Simulation summary

Al₇BN₈ [Cm], Er_Al, ordered alloy, Wyckoff position 4b, coordinated by 4 N at an average distance of 1.90 Å by hybrid DFT (HSE06) (remark: the carriers may be the host's own; the host's gap may be too narrow; 4f levels left out) -> transition level ε(0/2+) measured from the VBM 1.09 eV, transition level ε(0/2+) measured down from the CBM 3.96 eV